ZnPt3Ca3 (Cmcm) by r2SCAN meta-GGA -> distance between the nearest platinum and zinc atoms 2.55 angstrom, NN Pt–Pt separation 2.68 angstrom, distance between the nearest calcium and platinum atoms 2.97 angstrom
UBeSrN3 (P21/m) by r2SCAN meta-GGA -> distance between the nearest beryllium and nitrogen atoms 1.67 angstrom, distance between the nearest uranium and nitrogen atoms 2.22 angstrom, distance between the nearest strontium and nitrogen atoms 2.70 angstrom
Y6WTe2 (P-62m) by r²SCAN+rVV10 -> distance between the nearest yttrium and tungsten atoms 2.89 angstrom, distance between the nearest yttrium and tellurium atoms 3.20 angstrom
Ca2MnCr2O8·2H2O (P-1) by r²SCAN+U -> distance between the nearest oxygen and hydrogen atoms 0.99 angstrom, distance between the nearest chromium and oxygen atoms 1.67 angstrom, distance between the nearest manganese and oxygen atoms 2.12 angstrom, distance between the nearest calcium and oxygen atoms 2.34 angstrom
In3CuY2 (Cm) by r2SCAN meta-GGA -> distance between the nearest copper and indium atoms 2.63 angstrom, distance between the nearest yttrium and copper atoms 3.19 angstrom, distance between the nearest yttrium and indium atoms 3.19 angstrom
LaAsO3 (P21/c) by r2SCAN meta-GGA -> distance between the nearest arsenic and oxygen atoms 1.75 angstrom, distance between the nearest lanthanum and oxygen atoms 2.42 angstrom
Cr2AlTl2Te6 (C2/m) by r²SCAN+rVV10 -> distance between the nearest chromium and tellurium atoms 2.74 angstrom, distance between the nearest aluminum and tellurium atoms 2.77 angstrom, distance between the nearest thallium and tellurium atoms 3.33 angstrom
Ti2O9P2 (C2/m) by r2SCAN meta-GGA -> distance between the nearest phosphorus and oxygen atoms 1.51 angstrom, distance between the nearest titanium and oxygen atoms 1.85 angstrom
TbH2Br (R-3m) by r²SCAN+rVV10 -> distance between the nearest terbium and hydrogen atoms 2.18 angstrom, distance between the nearest terbium and bromine atoms 2.91 angstrom
Au3Ba6IBr2 (C2/m) by r²SCAN+rVV10 -> distance between the nearest barium and gold atoms 3.20 angstrom, distance between the nearest barium and bromine atoms 3.53 angstrom, distance between the nearest barium and iodine atoms 3.61 angstrom
CuAs2F8 (C2/m) by r²SCAN+rVV10 -> distance between the nearest arsenic and fluorine atoms 1.77 angstrom, distance between the nearest copper and fluorine atoms 1.80 angstrom
ZnPt5V4 (P4/mmm) by r2SCAN meta-GGA -> distance between the nearest vanadium and platinum atoms 2.68 angstrom, distance between the nearest platinum and zinc atoms 2.70 angstrom
Ag4ZrSc5 (P4/mmm) by r2SCAN meta-GGA -> distance between the nearest scandium and silver atoms 2.94 angstrom, distance between the nearest scandium and zirconium atoms 3.20 angstrom
YAgAl (Pnma) by r2SCAN meta-GGA -> distance between the nearest silver and aluminum atoms 2.64 angstrom, distance between the nearest yttrium and silver atoms 3.12 angstrom
Tl2F3 (C2/m) by r2SCAN meta-GGA -> distance between the nearest thallium and fluorine atoms 2.12 angstrom
Ga2CuLa (Cmcm) by r2SCAN meta-GGA -> NN Ga–Ga separation 2.55 angstrom, distance between the nearest copper and gallium atoms 2.72 angstrom, distance between the nearest lanthanum and gallium atoms 3.07 angstrom